First-principles data

Th3PaO8 in Cmmm, orthorhombic
functional: r2SCAN
density: 10.09 g/cm³
energy above competing phases: 11 meV/atom
cohesive energy: 8.00 eV/atom